Calculated properties

According to r2SCAN+rVV10, a slab model of the tetragonal HfO₂ (101) surface (P42/nmc, free-standing, 6 cation layers) (indexed on a 3.6 × 3.6 × 5.2 Å cell, with 2 H2O taken up on each face, doped with 2 N for O and 1 O vacancy per 45 Å² cell, dopants in the second cation layer at the face with the lower vacuum level before doping) (remark: not checked against measurements; includes the doped film's leaving its phase) has a mean cation coordination number of N of 4, a ⟨d_bond⟩ of N of 2.110 angstrom, an average Bader charge of N of -1.67 e, a shortest distance from O vacancy to N of 3.52 Å, a minimum distance between nitrogen atoms of 2.72 angstrom and an average change in bond vectors far from the dopants of 0.25 angstrom.
At the r2SCAN+rVV10 level, a free-standing (0001) film of 7 cation layers cut from α (corundum, R-3c) Al2O3 (indexed on a 4.8 × 4.8 × 13.0 Å cell, 2×2 cell, bare, doped with 2 N for O and 1 O vacancy per 78 Å² cell, dopants in the middle layers) (remark: not checked against measurements) shows a mean cation coordination number of N of 4, a ⟨d_bond⟩ of N of 1.875 angstrom, an average Bader charge of N of -2.33 e, a shortest distance from O vacancy to N of 2.31 Å, a minimum distance between nitrogen atoms of 5.10 angstrom and an average change in bond vectors far from the dopants of 0.01 angstrom.